cadmium telluride (CdTe), +2% biaxial strain in the (001) plane, other dimensions held
functional: LAK
lowest ω_opt(Γ) (< 0 if imaginary): 119.6 1/cm

gallium arsenide (GaAs), +1.2% biaxial strain in the (001) plane
functional: GGA-PBEsol
density ρ: 5.229 g cm⁻³
avg. NN distance rNN: 2.462 Å
d_min(Ga–first shell): 2.462 Å
maximum first-shell Ga–neighbour separation r_max: 2.462 Å
out-of-plane strain ε⊥ for the (001) orientation: -1.087 %
experiment: unstrained GaAs (zincblende, F-43m): density = 5.316 g/cm³ (300 K)